Computed values

Within scalar-relativistic r²SCAN, the isolated neutral Lu–Ta diatomic system (lowest electronic state found, relative to the separated-atom limit) (remark: not checked against measurements; lacks spin-orbit coupling, which matters here) is found to have an interaction energy ΔE_int at 1.8 Å of 3.560 eV, an interaction energy ΔE_int at 2 Å of -0.052 eV and an interaction energy ΔE_int at 2.2 Å of -1.326 eV.